cyclo-CCHCHCHCHCH adsorbed on Mo(321) | rev-vdW-DF2 | net Bader charge on the adsorbate -1.43 e | work function change on adsorption (one adsorbate per 1.11 nm²) -0.41 eV | highest harmonic wavenumber of the adsorbate 3076 cm-1
1,3-dimethylimidazol-2-ylidene adsorbed on Ru(0001), with a full layer of H in fcc hollows, coverage 0.99 per nm², intact | r²SCAN+rVV10 (remark: at best metastable, as a reacted form is lower in r2SCAN+rVV10) | net Bader charge on the adsorbate 0.24 e | work function change on adsorption -1.84 eV